Calculated properties

r2SCAN+rVV10 with HSE06 band edges predicts that O_{As} in Ca4As3 (Pbam) (site 4g at 0.14 0.86 0, in the growth that favours it most) (remark: further charges may be stable) has a formation energy in the +1 charge state with the Fermi level at the valence band maximum of 1.40 eV, a formation energy in the 0 charge state with the Fermi level at the valence band maximum of 2.31 eV and a formation energy in the -1 charge state with the Fermi level at the valence band maximum of 3.65 eV.
r2SCAN+rVV10 with HSE06 band edges predicts that V_{Mg} in ordered Mg0.2Cd0.8Te (R3m) (in the growth that favours it most) has a formation energy in the +2 charge state with the Fermi level at the valence band maximum of 1.67 eV, a formation energy in the +1 charge state with the Fermi level at the valence band maximum of 2.72 eV, a formation energy in the 0 charge state with the Fermi level at the valence band maximum of 2.21 eV, a formation energy in the -1 charge state with the Fermi level at the valence band maximum of 2.30 eV and a formation energy in the -2 charge state with the Fermi level at the valence band maximum of 3.10 eV.
r2SCAN+rVV10 with HSE06 band edges gives As_{P} in orthorhombic silicon diphosphide (Pbam) (site 4h at 0.11 0.61 0.5, in the growth that favours it most) (remark: Its formation energy is below zero at every Fermi level, so either the crystal takes up this defect in bulk, or a competing phase that would limit it isn't listed) a formation energy in the 0 charge state with the Fermi level at the valence band maximum of -0.13 eV.
r2SCAN with HSE06 band edges gives N vacancy in Si2(CN2)N2 (Aea2) (site 8b at 0.03 0.09 0.06, in equilibrium with the phases into which the crystal would decompose) (remark: further charges may be stable) a formation energy in the +1 charge state with the Fermi level at the valence band maximum of 0.86 eV, a formation energy in the 0 charge state with the Fermi level at the valence band maximum of 3.80 eV and a formation energy in the -1 charge state with the Fermi level at the valence band maximum of 7.74 eV.
r2SCAN with HSE06 band edges gives H_{i} in Sr3Mg2Cu2As4 (P-3m1) (in the growth that favours it most) a formation energy in the +1 charge state with the Fermi level at the valence band maximum of 1.52 eV, a formation energy in the 0 charge state with the Fermi level at the valence band maximum of 1.21 eV and a formation energy in the -1 charge state with the Fermi level at the valence band maximum of 1.22 eV.
r2SCAN with HSE06 band edges predicts that Zr_{Y} in BaY2Si2O7F2 (P-1) (site 2i at 0.17 0.2 0.62, in the growth that favours it most) has a formation energy in the +1 charge state with the Fermi level at the valence band maximum of -3.52 eV, a formation energy in the 0 charge state with the Fermi level at the valence band maximum of 1.60 eV and a formation energy in the -1 charge state with the Fermi level at the valence band maximum of 7.75 eV.
r2SCAN+rVV10 with HSE06 band edges gives S_{i} in MgHg2S3 (Cmc2_1) (in the growth that favours it most) (remark: further charges may be stable) a formation energy in the +4 charge state with the Fermi level at the valence band maximum of -0.41 eV, a formation energy in the +3 charge state with the Fermi level at the valence band maximum of -0.36 eV, a formation energy in the +2 charge state with the Fermi level at the valence band maximum of -0.26 eV, a formation energy in the +1 charge state with the Fermi level at the valence band maximum of 0.48 eV, a formation energy in the 0 charge state with the Fermi level at the valence band maximum of 1.08 eV and a formation energy in the -1 charge state with the Fermi level at the valence band maximum of 3.62 eV.
r2SCAN with HSE06 band edges predicts that Mg_{Cu} in AgCuIn2S4 (I-42m) (in the growth that favours it most) (remark: further charges may be stable) has a formation energy in the +1 charge state with the Fermi level at the valence band maximum of -0.47 eV and a formation energy in the 0 charge state with the Fermi level at the valence band maximum of 0.60 eV.